DFT results

PBE+D3(BJ) run on 1T-TiTe2 [P-3m1] finished: product of resistivity and electron mean free path in the ab plane = 16.02 10⁻¹⁶ Ω m², ρ_0 × λ (∥ c) = 47.38 10⁻¹⁶ Ω m²